According to r²SCAN, olivine-type NaTmGeO4 has a me*[100] of 0.42 m_e, an electron effective mass along c of 0.45 m_e and an effective electron mass in the b direction of 0.46 m_e.

At the r²SCAN+rVV10 level, ZrTe4Cl6 (P-1) shows a formation energy per atom of -1.17 eV atom⁻¹.